When Fe5Al6 (Immm, orthorhombic) is calculated with PET-OMat-S (machine-learned potential), the E_form is -0.3 eV per atom.
We ran GGA-PBEsol on Ag4Zn (C2/m, monoclinic) and found that its E_form is 0.0 eV per atom.
We ran optB88-vdW on CaPtAuAl2 (P4/nmm) (remark: doubtful: it includes the strain energy of another functional's geometry) and found that its E_form is -0.9 eV per atom.
We ran MACE-MPA-0 (machine-learned potential) on CoPdSi4 (R-3m, rhombohedral) and found that its E_form is -0.3 eV per atom.
We ran SevenNet-l3i5 (machine-learned potential) on CsPbInBr5Cl (P1, triclinic) and found that its E_form is -1.2 eV per atom.
When Zn3AsPO8 (P1, triclinic) is calculated with HSE06 (remark: doubtful: it includes the strain energy of another functional's geometry), the E_form is -1.7 eV per atom.
We ran GGA-PBEsol on CaScCu2Ga2 (P-3m1, trigonal) and found that its E_form is -0.5 eV per atom.
We ran optB88-vdW on PtZn7 (Fm-3m, cubic) and found that its E_form is -0.1 eV per atom.
When Os2O2BrCl3 (C2, monoclinic) is calculated with r2SCAN+D3(BJ), the E_form is -0.8 eV per atom.
When RaGa2Br6 (R3, rhombohedral) is calculated with rVV10, the E_form is -1.5 eV per atom.
When MnWIr6 (P-6m2) is calculated with vdW-DF2 (remark: not the ground state), the E_form is -0.2 eV per atom.
When Pd20Ag3Au (I4/mmm, tetragonal) is calculated with GGA-PBEsol, the E_form is 0.0 eV per atom.